Calculated properties

## α-cristobalite SiO2(101) with 4.9 single silanols per nm², band of the rock of CH3 bonded to N (the highest in wavenumber of 3 such; 3 modes per cell) at the reacting site after the step O-SiMe3* + Sn(NMe2)4 → O-Sn(NMe2)3* + SiMe3(NMe2) (earlier: SiMe3(NMe2) binds at O-H and loses NMe2 as HNMe2), 1.6 nm² cell
r2SCAN+rVV10 results
remark: not checked against measurements; the product may have lower forms
infrared intensity (per cell, field normal to the surface): 5.6 km/mol